DFT results

trigonal Ag1 H6 Ir1 K2 (P-3m1, no. 164) by r²SCAN -> mean atomic volume 15.2 Å³/atom
tetragonal Ag1 Ga2 Sn2 (P4/mbm, no. 127) by r²SCAN -> mean atomic volume 21.8 Å³/atom
BaPtAuAl5 (Imm2) by r²SCAN -> mean atomic volume 20.1 Å³/atom
tetragonal Cd2 In1 Li2 Pd2 Sn1 (P-4m2, no. 115) by r²SCAN -> mean atomic volume 17.3 Å³/atom
cubic In1 Ir1 Pd1 Zr1 (F-43m, no. 216) by r²SCAN -> mean atomic volume 17.5 Å³/atom
monoclinic Br1 I2 K1 Sn1 (P21/m, no. 11) by r²SCAN+rVV10 -> mean atomic volume 41.1 Å³/atom
monoclinic Ag1 Cl4 Sb1 (C2/c, no. 15) by r²SCAN+rVV10 -> mean atomic volume 26.1 Å³/atom
monoclinic Al1 Mg2 Pt2 (C2/c, no. 15) by r²SCAN -> mean atomic volume 17.6 Å³/atom